DFT results

At the r²SCAN+rVV10 level, the clean Ag(111) surface after uptake of 1.2 N atoms/nm² (0.86 nm² surface cell) (remark: from a provisional projection) shows an initial-state average ICOHP of the back bonds to Ag left unbroken, for surface Ag that gains 1 added N neighbors of -0.62 eV and a ⟨ICOHP⟩ of intact Ag–Ag backbonds, after modification, surface Ag with 1 added N of -0.53 eV.